First-principles data

[r2SCAN ΔSCF on HSE06 geometries] a-SiO2 on a-InGaZnO4 (model 2), Si atom (bonded to 1 H at 1.48 Å and 3 O at 1.62 to 1.64 Å; bonded to the added H; 0.8 Å into the amorphous SiO2 from the interface) at an O vacancy with added H (charge +1; 0.1 Å into the amorphous SiO2 from the interface) in a stack (remark: atoms' shifts narrowly missed their lab check; one small model of the interface; includes a wider rearrangement of the stack; the frozen core made Si's shifts 12% too large in test molecules): EB − ⟨EB⟩ for Si 2p (average taken inside the amorphous SiO2 without the defect) = -0.64 eV